First-principles data

We ran BLYP on a neutral Si vacancy (next to 1 Mo, 5 Si, 3 Ta and 1 W) in TaWMoSi6 (Fmm2) (27-atom cell, from the pure elements) (remark: doubtful: it includes the strain energy of another functional's geometry) and found that its defect formation enthalpy ΔH$_f$ is 1.36 eV.

We ran PBE on a neutral Cu interstitial in CaCN2 (R-3m) (52-atom cell, from the pure elements) (remark: doubtful: it includes the strain energy of another functional's geometry) and found that its defect formation enthalpy ΔH$_f$ is 3.77 eV.

When neutral H$_\text{i}$ in ZnV$_2$O$_6$ (C2) (vs. pure elements, 36 atoms/cell) is calculated with r²SCAN (remark: doubtful: it includes the strain energy of another functional's geometry), the defect formation enthalpy ΔH$_f$ is -0.44 eV.

When neutral Ge$_\text{i}$ in GeSi$_{11}$ (P3m1) (Si-rich case, periodic cell with 48 atoms) is calculated with PBE (remark: doubtful: it includes the strain energy of another functional's geometry), the defect formation enthalpy ΔH$_f$ is 2.72 eV.